Calculations on arsenic on the silicon sublattice at the (110) stacking fault in tungsten disilicide (WSi2) (#139) (one half-crystal displaced by 1/4[1-11] relative to the other) with DFT (r2SCAN) (remark: not checked against measurements) yield a segregation energy (on the site nearest the fault plane, negative if bound) of 0.266 eV and a segregation energy (on the lowest site near the fault, negative if bound) of 0.042 eV.

With PBEsol on r2SCAN geometries, we obtain for Ru replacing Al at an intrinsic superlattice stacking fault with (111) fault plane in scandium trialuminide (Al3Sc) (#221) (one half-crystal displaced by 1/3[-1-12] relative to the other) (remark: not checked against measurements; the reference site may not be converged) a segregation energy (on the site nearest the fault plane, negative if bound) of -0.305 eV.

With r2SCAN+rVV10 on rescaled rev-vdW-DF2 geometries, we obtain for As in place of one Si atom 1.5 Å below the Si-terminated IrSi(011) surface (axes b < a < c) (remark: the same calculation in rev-vdW-DF2 missed its lab check on pure metals; reference state: a whole plane shifted sideways, so it may depend on the slab's size) a segregation energy (from the like site 4.5 Å deep, negative if this site is favored) of -0.02 eV.

With RPBE on rescaled r2SCAN geometries (VASP), we obtain for In on Ru's site at the intrinsic stacking fault on (111) in Ru (Fm-3m) (remark: not checked against measurements; the reference site may not be converged) a segregation energy (on the site nearest the fault plane, negative if bound) of 0.731 eV and a segregation energy (on the lowest site near the fault, negative if bound) of -0.085 eV.

With RPBE on r2SCAN geometries, we obtain for manganese on the gold sublattice at the γ_us configuration for (111) slip by 1/6[11-2] in gold (Au) (#225) (remark: not checked against measurements) a segregation energy (on the site nearest the fault plane, negative if bound) of 0.047 eV and a segregation energy (on the lowest site near the fault, negative if bound) of -0.001 eV.

Calculations on substitutional Al on the Ga sublattice at an anti-phase boundary on (110) in gallium(III) phosphide (GaP) (#216) (after a lateral shift from the ideal structure, charge state 0) with HSE06 on r2SCAN geometries (VASP) (remark: not checked against measurements) yield a segregation energy (on the site nearest the fault plane, negative if bound) of 0.305 eV and a segregation energy (on the lowest site near the fault, negative if bound) of 0.003 eV.

Calculations on arsenic replacing silicon at the intrinsic stacking fault on the (111) plane in silicon (Si) (#227) (q = +1) with HSE06 on r2SCAN geometries (VASP) (remark: not checked against measurements; may be wrong, to judge by measurements) yield a segregation energy (on the site nearest the fault plane, negative if bound) of 0.004 eV and a segregation energy (on the lowest site near the fault, negative if bound) of -0.003 eV.

With RPBE on r2SCAN geometries, we obtain for V_Cu at the coherent (111) twin interface in copper (Cu) (#225) (remark: not checked against measurements) a segregation energy (on the site nearest the fault plane, negative if bound) of 0.001 eV.

Calculations on Li interstitial at the (111) CTB in germanium (Ge) (#227) (q = +1) with PBEsol on rescaled r2SCAN geometries (VASP) (remark: not checked against measurements; the reference site may not be converged) yield a segregation energy (on the lowest site in the fault, negative if bound) of -0.103 eV.

Calculations on Bi on Pt's site at the intrinsic stacking fault on (111) in Pt (Fm-3m) with RPBE on r2SCAN geometries (remark: not checked against measurements) yield a segregation energy (on the site nearest the fault plane, negative if bound) of -0.321 eV.

Calculations on aluminum replacing indium at the intrinsic stacking fault on the (111) plane in indium(III) antimonide (InSb) (#216) (q = 0) with PBEsol on rescaled r2SCAN geometries (VASP) (remark: not checked against measurements) yield a segregation energy (on the site nearest the fault plane, negative if bound) of 0.010 eV and a segregation energy (on the lowest site near the fault, negative if bound) of 0.001 eV.

Calculations on Pt_Si in δ-Ni2Si(100) (Ni termination, depth 3.1 Å) (b < a < c setting) with BEEF-vdW on rescaled rev-vdW-DF2 geometries (remark: the same calculation in rev-vdW-DF2 missed its lab check on pure metals; a whole plane shifted sideways, so it may depend on the slab's size) yield a segregation energy (from the like site 3.5 Å deep, negative if this site is favored) of -0.12 eV.